Simulation summary

GaN, pair made of a missing Ga atom and an O-on-N substitution, charge +1, spin 3/2, about Cs symmetry, nucleus: Ga with 4 N at 1.93 to 1.94 Å, 1.94 Å from the atom with the most spin, mean of 2 alike; DD-PBE0 on HSE06 geometries (remark: a state with opposed spins is lower; the ground state is unsure); quadrupole coupling eQVzz/h of ⁶⁹Ga: 10.4 MHz; net spin on the atom (in its Voronoi cell): -0.002 electrons
InGaZnO4 (P2/m, no. 10), pair made of H in an interstitial position and a missing Zn atom, Ga and Zn ordered in rows, charge 0, spin 1/2, about C1 symmetry, nucleus: Ga with 4 O at 1.82 to 1.88 Å, 2.69 Å from the atom with the most spin; DD-PBE0 on HSE06 geometries (remark: this charge is never the stable one; the sign means little, as η is near 1); quadrupole coupling eQVzz/h of ⁶⁹Ga: -13.3 MHz
β-Ga2O3 (C2/m, no. 12), pair made of a missing Ga atom and a Ti-on-Ga substitution, charge 0, spin 1, on the Ga site with 4 O at a mean 1.84 Å and the Ga site with 4 O at a mean 1.84 Å, about C2h symmetry, nucleus: Ga with 4 O at 1.83 to 1.88 Å, 3.25 Å from the atom with the most spin, mean of 4 alike; DD-PBE0 on HSE06 geometries; quadrupole coupling eQVzz/h of ⁶⁹Ga: 15.0 MHz; net spin on the atom (in its Voronoi cell): -0.001 electrons